DFT results

We ran r2SCAN on La4Pd12Ga (Im-3m) and found that its ε_2^inter(3 eV) is 16 and its ε_2^inter(5 eV) is 9.5.

When hexagonal OsHfGe (P-62m) is calculated with r2SCAN, the ε_2^inter(0.5 eV) is 20, the ε_2^inter(0.75 eV) is 30, the ε_2^inter(1 eV) is 23, the ε_2^inter(1.25 eV) is 18, the ε_2^inter(1.5 eV) is 16 and the ε_2^inter(2 eV) is 11.

When orthorhombic Ni13Sc4C4 (Cmmm) is calculated with r2SCAN, the ε_2^inter(3 eV) is 13 and the ε_2^inter(5 eV) is 6.9.

We ran r2SCAN on ScAgGa4 (Immm) and found that its ε_2^inter(3 eV) is 18 and its ε_2^inter(5 eV) is 6.4.

When Mg4In4Ga (I4/mmm) is calculated with r2SCAN, the ε_2^inter(3 eV) is 4.5 and the ε_2^inter(5 eV) is 1.1.

When PdPt2Au8 (C2/m) is calculated with r2SCAN, the ε_2^inter(0.5 eV) is 106, the ε_2^inter(0.75 eV) is 30, the ε_2^inter(1 eV) is 22, the ε_2^inter(1.25 eV) is 22, the ε_2^inter(1.5 eV) is 20 and the ε_2^inter(2 eV) is 17.

When hexagonal Rh3Zr5 (P63/mcm) is calculated with r2SCAN, the ε_2^inter(3 eV) is 20 and the ε_2^inter(5 eV) is 9.3.

When orthorhombic AlPd6Mg5 (Immm) is calculated with r2SCAN, the ε_2^inter(3 eV) is 6.0 and the ε_2^inter(5 eV) is 4.4.

When tetragonal AgNi4La2P3 (P-4m2) is calculated with r2SCAN, the ε_2^inter(0.5 eV) is 55, the ε_2^inter(0.75 eV) is 25, the ε_2^inter(1 eV) is 19, the ε_2^inter(1.25 eV) is 20, the ε_2^inter(1.5 eV) is 19 and the ε_2^inter(2 eV) is 16.

We ran r2SCAN on FeRh4Ir4 (I4/mmm) and found that its ε_2^inter(0.5 eV) is 253, its ε_2^inter(0.75 eV) is 135, its ε_2^inter(1 eV) is 100, its ε_2^inter(1.25 eV) is 82, its ε_2^inter(1.5 eV) is 58 and its ε_2^inter(2 eV) is 38.

When Sr3Mg9Zn2 (Immm) is calculated with r2SCAN, the ε_2^inter(0.5 eV) is 97, the ε_2^inter(0.75 eV) is 67, the ε_2^inter(1 eV) is 40, the ε_2^inter(1.25 eV) is 23, the ε_2^inter(1.5 eV) is 20 and the ε_2^inter(2 eV) is 11.

We ran r2SCAN on tetragonal Zn4Rh5Ti (P4/mmm) and found that its ε_2^inter(0.5 eV) is 66, its ε_2^inter(0.75 eV) is 39, its ε_2^inter(1 eV) is 26, its ε_2^inter(1.25 eV) is 19, its ε_2^inter(1.5 eV) is 18 and its ε_2^inter(2 eV) is 18.

When cubic RuCoNbSc (F-43m) is calculated with r2SCAN, the ε_2^inter(3 eV) is 23 and the ε_2^inter(5 eV) is 15.

When V4Cr3Ni (Pmmm) is calculated with r2SCAN, the ε_2^inter(3 eV) is 29 and the ε_2^inter(5 eV) is 9.4.

We ran r2SCAN on Zr4InGaN2 (P-6m2) and found that its ε_2^inter(0.5 eV) is 34, its ε_2^inter(0.75 eV) is 29, its ε_2^inter(1 eV) is 29, its ε_2^inter(1.25 eV) is 29, its ε_2^inter(1.5 eV) is 22 and its ε_2^inter(2 eV) is 23.

When Mo2TeSeS2 (P3m1) is calculated with r²SCAN+rVV10, the ε_2^inter(0.5 eV) is 0.02, the ε_2^inter(0.75 eV) is 0.07, the ε_2^inter(1 eV) is 1.3, the ε_2^inter(1.25 eV) is 3.3, the ε_2^inter(1.5 eV) is 4.9 and the ε_2^inter(2 eV) is 8.9.

We ran r²SCAN+rVV10 on orthorhombic AuTlSe (Imma) and found that its ε_2^inter(0.5 eV) is 1.5, its ε_2^inter(0.75 eV) is 3.0, its ε_2^inter(1 eV) is 3.6, its ε_2^inter(1.25 eV) is 4.9, its ε_2^inter(1.5 eV) is 4.9 and its ε_2^inter(2 eV) is 9.1.

When hexagonal HfTe2 (hafnium ditelluride) (P63mc) is calculated with r²SCAN+rVV10, the ε_2^inter(0.5 eV) is 0.02, the ε_2^inter(0.75 eV) is 0.15, the ε_2^inter(1 eV) is 6.7, the ε_2^inter(1.25 eV) is 12, the ε_2^inter(1.5 eV) is 28 and the ε_2^inter(2 eV) is 11.

When cubic InFeV6 (Pm-3) is calculated with r2SCAN, the ε_2^inter(3 eV) is 18 and the ε_2^inter(5 eV) is 7.7.

When monoclinic Zn4Cu5Pt (C2/m) is calculated with r2SCAN, the ε_2^inter(0.5 eV) is 129, the ε_2^inter(0.75 eV) is 49, the ε_2^inter(1 eV) is 27, the ε_2^inter(1.25 eV) is 16, the ε_2^inter(1.5 eV) is 9.6 and the ε_2^inter(2 eV) is 7.5.

When orthorhombic PtSc3 (Pnma) is calculated with r2SCAN, the ε_2^inter(3 eV) is 9.3 and the ε_2^inter(5 eV) is 7.8.

We ran r2SCAN on PdCu4Ge (C2/m) and found that its ε_2^inter(3 eV) is 9.5 and its ε_2^inter(5 eV) is 7.0.

We ran r2SCAN on hexagonal PdY2Si3 (P6/mmm) and found that its ε_2^inter(3 eV) is 12 and its ε_2^inter(5 eV) is 7.9.

When Sc6As2PSe3 (C2/m) is calculated with r2SCAN, the ε_2^inter(3 eV) is 7.9 and the ε_2^inter(5 eV) is 9.8.

We ran r2SCAN on monoclinic Ag6Cu (C2/m) and found that its ε_2^inter(3 eV) is 2.2 and its ε_2^inter(5 eV) is 4.0.

We ran r2SCAN on orthorhombic AuNb3C (Cmcm) and found that its ε_2^inter(3 eV) is 16 and its ε_2^inter(5 eV) is 11.

When tetragonal AlTiPt2 (I4/mmm) is calculated with r2SCAN, the ε_2^inter(3 eV) is 18 and the ε_2^inter(5 eV) is 11.

When tetragonal PtIr3Sc4 (P4/mmm) is calculated with r2SCAN, the ε_2^inter(3 eV) is 6.7 and the ε_2^inter(5 eV) is 18.

We ran r2SCAN on CaAg6Sn2 (P4/mmm) and found that its ε_2^inter(0.5 eV) is 33, its ε_2^inter(0.75 eV) is 33, its ε_2^inter(1 eV) is 34, its ε_2^inter(1.25 eV) is 26, its ε_2^inter(1.5 eV) is 17 and its ε_2^inter(2 eV) is 14.

When cubic BiPt7 (Fm-3m) is calculated with r2SCAN, the ε_2^inter(3 eV) is 18 and the ε_2^inter(5 eV) is 6.7.

When orthorhombic RuTiHf (Amm2) is calculated with r2SCAN, the ε_2^inter(3 eV) is 19 and the ε_2^inter(5 eV) is 12.

When rhombohedral Ag17Sr2 (R-3m) is calculated with r2SCAN, the ε_2^inter(3 eV) is 1.3 and the ε_2^inter(5 eV) is 4.4.